Calculated properties

Al7P4As3 in R3; HSE; calculated largest gap near EF: 2.196 eV; calculated E_gap (HOMO-LUMO): 2.196 eV
pyrochlore-type In2Si2O7; MS1; calculated largest gap near EF: 2.560 eV; calculated E_gap (HOMO-LUMO): 2.560 eV
In3TiMg2S8 in R-3m, rhombohedral, neutral missing Mg atom, periodic cell with 28 atoms; r2SCAN+rVV10; calculated largest gap near EF: 1.214 eV; calculated E_gap (HOMO-LUMO): 1.214 eV
PbCd5S3Te3 in Cm, neutral S vacancy (site 2 of 3), 36-atom cell; HSE; calculated largest gap near EF: 1.657 eV; calculated E_gap (HOMO-LUMO): 1.657 eV
Bi3Sb3Se2Te7 in P1, neutral Bi interstitial, 30-atom cell; HSE06+D3(BJ); calculated largest gap near EF: 0.468 eV; calculated E_gap (HOMO-LUMO): 0.000 eV
RbSO2H in C2/m, monoclinic, neutral missing O atom (site 2 of 3), periodic cell with 40 atoms; DD-RSH-CAM; calculated largest gap near EF: 6.611 eV; calculated E_gap (HOMO-LUMO): 6.611 eV
stannite ZnCu2GeS4; HSE; calculated largest gap near EF: 1.696 eV; calculated E_gap (HOMO-LUMO): 1.696 eV; vs experimental value: band gap = 2.25 eV (stannite, 300 K, direct)
PbCs2Cl6 in P-3, trigonal; HSE; calculated largest gap near EF: 4.004 eV; calculated E_gap (HOMO-LUMO): 2.600 eV
AgF2H in R-3m, rhombohedral, neutral missing H atom, periodic cell with 32 atoms; HSE; calculated largest gap near EF: 3.031 eV; calculated E_gap (HOMO-LUMO): 0.000 eV; net magnetic moment of the simulation cell (spin only): 1 μB; maximum local spin moment: 0.116 μB
VAgF6 in R-3, rhombohedral, Hg on the Ag site, 1 out of 4; HSE (remark: doubtful); calculated largest gap near EF: 0.944 eV
InSb5Se4Te5, neutral Sb-on-Se antisite (site 1 of 4) in a sheet, periodic cell with 30 atoms; MS1; calculated largest gap near EF: 0.588 eV; calculated E_gap (HOMO-LUMO): 0.000 eV
SnPbK2As2 in P3m1, trigonal, neutral Sn-on-As antisite (next to 3 Sn), periodic cell with 24 atoms; HSE; calculated largest gap near EF: 0.606 eV; calculated E_gap (HOMO-LUMO): 0.000 eV
Sr3AsSb in Pmmn, orthorhombic, Te on the As site, 1 out of 6; HSE; calculated largest gap near EF: 1.284 eV; calculated E_gap (HOMO-LUMO): 0.000 eV; net magnetic moment of the simulation cell (spin only): 1 μB; maximum local spin moment: 0.011 μB
LaK2RbBr6 in R3, rhombohedral, neutral K self-interstitial, periodic cell with 40 atoms; HSE; calculated largest gap near EF: 5.180 eV; calculated E_gap (HOMO-LUMO): 0.296 eV; net magnetic moment of the simulation cell (spin only): 1 μB; maximum local spin moment: 0.427 μB
Y2Ni2O7 in Fd-3m, neutral O interstitial, 44-atom cell; PBEsol0; calculated largest gap near EF: 2.359 eV; calculated E_gap (HOMO-LUMO): 2.359 eV
ordered Sn0.5Ge2Si0.5N4 in I-4, tetragonal; HSE; calculated largest gap near EF: 3.260 eV; calculated E_gap (HOMO-LUMO): 3.260 eV